Computed values

wurtzite GaN (P63mc), P on N's site next to interstitial Ga, charge +1, C1 symmetry | PBEsol at r2SCAN's lattice | interatomic distance d_P–Ga from the defect P, averaged over 5 adjacent Ga atoms 2.281 Å